First-principles data

compound  space group  system  method  result
V3RuSi8  P4/mmm, No. 123  -  DFT-LDA  ΔEf -0.55 eV atom⁻¹
Cu3Al10Se17  C2, No. 5  (20-1) surface plane  r²SCAN  surface energy 0.51 J/m²